[r2SCAN] monoclinic AcLaTl2TeSe3 (Pm): v_t (polycrystal) = 1.629 km/s, elastic-constant Debye temperature T_D = 165.0 K
[MACE-MPA-0 (machine-learned potential)] MnFeAu8Zn6 (I4/mmm): v_t (polycrystal) = 1.140 km/s, elastic-constant Debye temperature T_D = 152.6 K
[PET-OMat-S (machine-learned potential)] Pb4Sn4Se2TeS5 (Pm): v_t (polycrystal) = 1.470 km/s, elastic-constant Debye temperature T_D = 160.0 K
[SevenNet-0 (machine-learned potential)] monoclinic Rh2Co5RuNi4 (Cm): v_t (polycrystal) = 2.599 km/s, elastic-constant Debye temperature T_D = 383.6 K
[PBEsol] orthorhombic Cd6S5Se (C222): v_t (polycrystal) = 1.853 km/s, elastic-constant Debye temperature T_D = 212.0 K
[PET-OMat-S (machine-learned potential)] tetragonal Ni4In2Sn5Bi (P-42m): v_t (polycrystal) = 1.788 km/s, elastic-constant Debye temperature T_D = 216.5 K
[PET-OMat-S (machine-learned potential)] SrCa3MgIn3 (R3m): v_t (polycrystal) = 1.996 km/s, elastic-constant Debye temperature T_D = 212.1 K
[PBEsol] CsIBr (Cm): v_t (polycrystal) = 0.743 km/s, elastic-constant Debye temperature T_D = 67.73 K
[PET-OMat-S (machine-learned potential)] monoclinic CoPdHf3Si4 (Cm): v_t (polycrystal) = 2.619 km/s, elastic-constant Debye temperature T_D = 348.2 K
[SevenNet-0+D3(BJ) (machine-learned potential)] triclinic KRb3Al4As4O2 (P1): v_t (polycrystal) = 1.847 km/s, elastic-constant Debye temperature T_D = 213.1 K
[Stillinger-Weber (force field)] CdHg2Zn3Te6 (P31m): v_t (polycrystal) = 1.659 km/s, elastic-constant Debye temperature T_D = 176.5 K
[MACE-MPA-0 (machine-learned potential)] Cs2Rb2Ag2PAs (Pm): v_t (polycrystal) = 1.304 km/s, elastic-constant Debye temperature T_D = 133.2 K
[SevenNet-0 (machine-learned potential)] BaSrIn4O8 (Pm): v_t (polycrystal) = 2.456 km/s, elastic-constant Debye temperature T_D = 326.6 K
[PET-OMat-S (machine-learned potential)] Mn3Fe6Co4Ni2 (P-1): v_t (polycrystal) = 3.167 km/s, elastic-constant Debye temperature T_D = 464.4 K
[MACE-MPA-0+D3(BJ) (machine-learned potential)] monoclinic Y3LuZn4P4O4 (Pm): v_t (polycrystal) = 3.042 km/s, elastic-constant Debye temperature T_D = 399.1 K
[PBEsol] Sr2PbF6 (Immm): v_t (polycrystal) = 2.314 km/s, elastic-constant Debye temperature T_D = 304.2 K